Calculated properties

PBEsol predicts that a neutral In vacancy in HfTiInAl in P4mm, No. 99 (32-atom simulation cell) has a density of electronic states g(E) within roughly 0.4 eV on either side of the Fermi level of 0.815 states/eV per atom.

WC predicts that Ca4Cd2AsPSb2 in Cm, No. 8 has a calculated E_gap of 0.72 eV.

LDA gives Ba3Sn8Bi in P3m1, No. 156 a density of electronic states g(E) within roughly 0.4 eV on either side of the Fermi level of 0.482 states/eV per atom.

LDA predicts that a (001) slab of Sc2N in I41/amd, No. 141 (11.8 Å thick film) has an E_vac − EF of 2.38 eV.

PBEsol+DMFT gives the (11-20) surface of RbNiBr3 in P63/mmc (10.9 Å film) (remark: not the ground state) a calculated E_gap of 4.45 eV.

r²SCAN+SOC predicts that Sr2MgBi2 in Cmc21, No. 36 has an average electron effective mass of 0.07 m0.

vdW-DF3-opt2 gives Sc4P3S in Cmmm a formation energy from the elements of -1.76 eV per atom.

r2SCAN gives a neutral native Te interstitial in Sc3Sb2Te in P63/mmc, No. 194 (48-atom simulation cell) a maximum host-atom displacement Δr_max of 0.500 Å.

HLE17 predicts that a neutral native O interstitial in IrMnO4 in I41md, No. 109 (24-atom simulation cell) (remark: doubtful: the cells may be in different spin or electronic states, so their differences needn't come from the stated change) has a total spin magnetic moment of the cell of 0.007 μB and a maximum local spin moment of 3.092 μB.

PET-OMAD-S (machine-learned potential) predicts that Ta2MoGa2 in P4/mbm, No. 127 has a K0 of 196 GPa.

r²SCAN+rVV10 predicts that a neutral Y vacancy (5-fold site) in YC in C2/m (24-atom cell) has a density of electronic states g(E) within roughly 0.4 eV on either side of the Fermi level of 0.489 states/eV per atom.

optB88-vdW gives a (010) slab of Ti2VN3 in P21/m, No. 11 (5.9 Å thick film) (remark: doubtful: it includes the strain energy of another functional's geometry) an E_surf of 2.90 J/m2.

HSE06 gives the (11-20) surface of ZnInAsTe in R3m (10.7 Å film) an electron affinity of 3.98 eV.

LDA predicts that a neutral Sb vacancy (7-fold site) in Ba2CaIn2Sb4 in C2/m, No. 12 (36-atom simulation cell) has a density of electronic states g(E) within roughly 0.4 eV on either side of the Fermi level of 0.246 states/eV per atom.

r²SCAN+SOC gives a neutral La vacancy in Ba3MgLa3Se8 in R-3m, No. 166 (30-site supercell, all Δμ = 0 relative to the elemental phases) (remark: doubtful: it includes the strain energy of another functional's geometry) a formation enthalpy of 5.16 eV.

r2SCAN predicts that Hf4GaN2 in P21/m, No. 11 has a density of electronic states g(E) within roughly 0.4 eV on either side of the Fermi level of 0.329 states/eV per atom.

r2SCAN predicts that Cd on the In site (site 5 of 5) in In7GaTe8 in C2, No. 5 (1/14 substitution) has a unit cell dimension a of 11.08 Å, a lattice parameter b of 8.536 Å, a c-axis length of 11.11 Å, a mean distance between the dopant and its 4 nearest neighbours of 2.864 Å and a volume change per atom of -1.402 %.

HSE06 gives Mg2In9Sn in P4/mmm, No. 123 a density of electronic states g(E) within roughly 0.4 eV on either side of the Fermi level of 0.384 states/eV per atom.

HISS predicts that the (010) surface of CoMnS3 in P21/m (9.8 Å film) has a density of electronic states g(E) within roughly 0.2 eV on either side of the Fermi level of 0.115 states/eV per atom, a spin polarization near the Fermi level of 99.99 % and a maximum local spin moment of 3.480 μB.

PBEsol gives a neutral O vacancy in HfZrN2O in I4mm, No. 107 (25-site supercell, all Δμ = 0 relative to the elemental phases) a formation enthalpy of 6.39 eV.

PBEsol predicts that Ba2Sr2Cu in P4/mmm, No. 123 has a K0 of 16 GPa.

r²SCAN+rVV10 gives Ca on the Hf site in hafnium dioxide in Pca21, No. 29 (1/8 substitution) a substitution energy of 6.79 eV.

r²SCAN+D3(BJ) predicts that WSSe in Pnnm, No. 58 has a median optical transition energy E_med of 4.520 eV.

PBEsol predicts that a (110) slab of VNiGa2 in P4/mmm, No. 123 (7.7 Å thick film) has an E_surf of 1.65 J/m2.